According to transition-state theory on r2SCAN+rVV10, the reaction O-H* + SiH4 → O-SiH3* + H2 on methyl-terminated amorphous SiO₂ with residual OH (2.8 Si-CH₃ and 1.4 OH per nm²), a model of SiOCH (1.45 nm² cell, gas at 10 Pa) (remark: this method missed its lab check on sticking probabilities; one patch of a glass that a learned potential made; the slab may have a lower form) has a kB T² d ln k/dT for the reaction from the adsorbed state at 250 °C of 1.50 eV, a log10 of the prefactor of the reaction from the adsorbed state in s⁻¹ at 250 °C of 11.4, a base-10 logarithm of the unimolecular rate constant from the adsorbed state in s⁻¹ at 250 °C of -3.1, a common logarithm of the rate coefficient for the reverse process (per second) at 250 °C of -12.6 and a decadic logarithm of the reaction probability per incident molecule at 250 °C of -15.3.